According to ωB97M(2) with measured sublimation enthalpies, the reaction Pt(acac)2(g) + 6 O2(g) → Pt(s) + 6 CO2(g) + 4 CO(g) + 7 H2(g) (acac: acetylacetonate) (remark: the same calculation in ωB97M-V missed its lab check) has a reaction enthalpy at 298 K of -22.07 eV. At the rev-vdW-DF2 level, an ordered monolayer of the thiol C6H6S (R-SH → RS* + H*, R = phenyl, H* on a surface anion) on bare (10-10)-oriented AlN surface (remark: this kind of calculation missed its lab check) shows a packing density with the lowest energy per molecule (out of 2.59, 3.24 and 4.32) of 2.59 molecules/nm². At the r2SCAN+rVV10//rev-vdW-DF2 level, Mo(CH2CHCH2)4 adsorbed on the Mo(110) surface precovered with 11.4 × 10^14 O atoms/cm² (slab area 1.75 × 10⁻¹⁴ cm² per cell) (remark: the same calculation in rev-vdW-DF2 missed its lab check on clean surfaces; the layer has a lower arrangement that the search missed) shows an adsorption energy (negative if bound) of -1.34 eV. At the PW6B95-D3(BJ)//ωB97X-D3(BJ) level, the abstraction reaction Sn(CH3)4 + OH → Sn(CH2)(CH3)3 + H2O in the gas phase shows a reaction enthalpy at 298 K of -59.1 kJ/mol. At the harmonic transition-state theory on optB88-vdW//rev-vdW-DF2 level, the reaction NiCp(NO)* → Ni(cyclo[CCHCHCHCH])(NO)* + H* on Al/Ni-terminated NiAl(110) precovered with 2.1 CH3CH(CH2)CH3 per nm² (0.94 nm² cell) (remark: the same calculation in rev-vdW-DF2 missed its lab check on clean surfaces' barriers; may be too fast, as any rise to the separated fragments isn't counted) shows a log10 of the forward rate constant in s⁻¹ (200 °C) of -4.2, a log10 of the forward rate constant in s⁻¹ (300 °C) of -1.2, a log10 of the forward rate constant in s⁻¹ (400 °C) of 0.9 and a log10 of the reaction probability per collision from the gas (300 °C, if the layer doesn't block it) of 0.0. At the r²SCAN level, Ga on As's site next to Te on As's site in zinc-blende GaAs (F-43m) (charge -1) shows a Bader charge of Ga (one atom 1.5 Å from the defect's centre) of 0.41 e, a Bader charge of Ga (one atom 2.0 Å from the defect's centre) of -0.05 e, a Bader charge of Ga (mean over 2 atoms 3.1 Å from the defect's centre) of 0.45 e, a Bader charge of Ga (mean over 2 atoms 3.3 Å from the defect's centre) of 0.64 e, a Bader charge of As (mean over 2 atoms 3.5 Å from the defect's centre) of -0.68 e and a Bader charge of Ga (one atom 4.2 Å from the defect's centre) of 0.44 e. At the r2SCAN+rVV10 level, the reaction O-SiMe(OMe)2* + H2O → O-SiMe(OH)(OMe)* + MeOH (co-reactant's ligand exchange; following O-H* + SiMe(OMe)3 → O-SiMe(OMe)2* + MeOH; the grafted Si is bonded to one O of the surface) on α-cristobalite SiO2(101) with a single-silanol surface concentration of 4.9 × 10¹⁴ cm⁻² (simulation box cross-sectional area: 1.63 nm2) shows a length of the new Si-O bond in the product of 1.64 Å and a length of the new H-O bond in the product of 0.98 Å. At the PBEsol with a finer k-mesh on r2SCAN+rVV10 geometries level, an orthorhombic (Pca2_1) Hf0.5Zr0.5O2(001) ferroelectric capacitor with O-terminated RuO2(100) electrodes at zero bias (8 cation planes thick, ordered alloy, rutile RuO2 strained to fit the film, abrupt single-domain model, polarization counted from cubic fluorite, with 1/2 H added for each outermost cation at its top interface, at the bottom electrode) (remark: the same calculation in r2SCAN+rVV10 missed its lab check; an electrode reconstructed; sensitive to spin; includes any change in the interface's bonding) shows a change in the electron barrier on polarization switching (pointing away from the electrode minus toward it) of 1.45 eV.